Simulation summary

## NaBiMgBr$_{6}$ (P$\bar{3}$1c)
r²SCAN+rVV10 results
energy of formation: -1.3 eV/atom

## Ba5Au (Cm)
DFT (r2SCAN) results
energy of formation: -0.3 eV/atom

## Cs$_{4}$Ce$_{3}$NdS$_{8}$ (R$\bar{3}$m)
r²SCAN+rVV10 results
energy of formation: -2.1 eV/atom

## Na2NpI6 (R-3)
r²SCAN+rVV10 results
energy of formation: -1.3 eV/atom